Computed values

Task: estimate the transition-state theory on HSE06-D3(BJ)//r²SCAN+rVV10 result for the reaction Si2H6(g) + H* → Si2H5* + H2(g) (exchange with a surface group; the molecule's Si atom gives one of its own H atoms to the leaving group, and takes the surface's) at a surface Ge atom next to Ge on H-covered Si(001)-2×1 (2.36 nm² cell) (remark: not checked against measurements).
Answer: log10 of the number of barrier crossings per second per free site from the gas at 1 Torr, 400 °C -9.4, log10 of the number of barrier crossings per second per free site from the gas at 1 Torr, 600 °C -6.3, log10 of the number of barrier crossings per second per free site from the gas at 1 Torr, 800 °C -4.4, log10 of the number of barrier crossings per second per free site from the gas at 1 Torr, 1000 °C -3.0, log10 of the surface reaction rate constant in s⁻¹, starting from the adsorbed state, at 400 °C -2.5 and log10 of the surface reaction rate constant in s⁻¹, starting from the adsorbed state, at 600 °C 1.3

Q: What does transition-state theory on HSE06-D3(BJ)//r²SCAN+rVV10 with a CCSD(T) cluster correction give for the etch step H2O2(g) → H2O (near the surface, with no covalent bond to it) + O (on its neighbour Si and the site's own Si), with the surface's Si-Si (the named bond) parted (the first reaction of H2O2 near the Si-Si back bond of (*Si)2Si(OH)2; once the site has reacted with 1 H2O) on Si(111) with one H bonded to every outermost Si atom (lateral cell area of 1.15 nm²) (remark: r2SCAN+rVV10 missed its lab check on barriers; another bond may react more easily)?
A: The common logarithm of the reaction frequency per free site in s⁻¹ at 25 °C, gas supplied at 1 Torr is -7.8, the common logarithm of the reaction frequency per free site in s⁻¹ at 250 °C, gas supplied at 1 Torr is -4.0, the common logarithm of the reaction frequency per free site in s⁻¹ at 600 °C, gas supplied at 1 Torr is -1.8, the log10 of the surface reaction rate constant in s⁻¹ at 25 °C, from the adsorbed state is -4.2, the log10 of the surface reaction rate constant in s⁻¹ at 250 °C, from the adsorbed state is 2.6 and the log10 of the surface reaction rate constant in s⁻¹ at 600 °C, from the adsorbed state is 6.3.